At the r2SCAN level, MoN [#194] ((11-20) plane strained biaxially by +1.2%) shows a unit-cell parameter a of 2.866 angstrom, a unit-cell edge length c of 11.53 angstrom, a ρ_calc of 8.994 g/cm^3, a mean distance to the closest neighbouring atom of 2.164 angstrom, a shortest bond length from Mo to its first coordination sphere of 2.142 angstrom and a longest Mo–neighbour distance in the first coordination sphere of 2.235 angstrom. In the lab, unstrained MoN (hexagonal) shows a density of 9.18 g/cm³ (theoretical (full) density). At the r2SCAN level, TaVTi4Ga2 [I4/mmm] shows a unit-cell parameter a of 5.980 angstrom, a unit-cell edge length c of 7.165 angstrom, a ρ_calc of 7.295 g/cm^3, a mean distance to the closest neighbouring atom of 2.771 angstrom, a shortest bond length from Ga to its first coordination sphere of 2.771 angstrom and a longest Ga–neighbour distance in the first coordination sphere of 2.990 angstrom. According to r2SCAN, Hf3NbN4 [#187] has a unit-cell parameter a of 3.096 angstrom, a unit-cell edge length c of 10.95 angstrom, a ρ_calc of 12.51 g/cm^3 and a mean distance to the closest neighbouring atom of 2.239 angstrom. According to r2SCAN, Ba6HfO8 [Fm-3m] has a unit-cell parameter a of 10.76 angstrom, a ρ_calc of 6.025 g/cm^3, a mean distance to the closest neighbouring atom of 2.435 angstrom, a shortest bond length from Ba to its first coordination sphere of 2.690 angstrom and a longest Ba–neighbour distance in the first coordination sphere of 2.745 angstrom.